Simulation summary

HSE06 gives Ga on Si's site in HfSiO4 [I41/amd] (remark: this charge state isn't settled) a distance from the Ga atom to its nearest neighbour, O (charge 0) of 1.75 Å, a displacement of the Ga atom from the lattice site (charge 0) of 0.20 Å, a distance from the Ga atom to its nearest neighbour, O (charge -1) of 1.79 Å, a displacement of the Ga atom from the lattice site (charge -1) of 0.00 Å, a distance from the Ga atom to its nearest neighbour, O (charge -3) of 1.80 Å and a displacement of the Ga atom from the lattice site (charge -3) of 0.94 Å.